r2SCAN+rVV10 predicts that Ba4Cu (Cmce, #64) has a magnetization of 0.025 T. r²SCAN predicts that Y2Pd3CuSn4 (P-4m2) has an optical absorption per unit volume of a small spherical particle in water between 400 and 700 nm of 21 μm²/μm³ and an optical absorption per unit volume of a small spherical particle in water between 700 and 1350 nm of 7.0 μm²/μm³. r²SCAN predicts that NdPdP (P63/mmc, #194) has a PDOS(E_F) of neodymium 5d orbitals per eV per atom of Nd of 0.57, a PDOS(E_F) of palladium 4d orbitals per eV per atom of Pd of 0.088 and a PDOS(E_F) of phosphorus 3p orbitals per eV per atom of P of 0.11. r²SCAN predicts that BiSbO3 (C2/c, #15) has a valence-band separation E_v1 − E_v2 of 0.28 eV. r²SCAN predicts that CaPdGa2Si (Cmcm, #63) has a L* of 77, an a* coordinate in CIELAB color space of 1, a b* value of 0.00 and a CIELAB chroma of 1. r2SCAN+rVV10 predicts that TlCeHgSe3 (Cmcm, #63) has a mean Bader basin volume V_Bader of Tl of 30.4 Å³, a mean Bader basin volume V_Bader of Ce of 20.9 Å³, a mean Bader basin volume V_Bader of Hg of 23.6 Å³ and a mean Bader basin volume V_Bader of Se of 32.9 Å³. r²SCAN gives Ba6RhPdAu (P-31c, #163) an Au 5d orbital occupancy per atom of 9.9 and a mean energy of the filled gold 5d states measured from the Fermi level of -4.57 eV. r2SCAN + SOC predicts that CrPS4 (C2/m) has a magnetocrystalline anisotropy energy per unit volume of 0.024 MJ/m³ and a MAE of 0.018 meV per magnetic atom.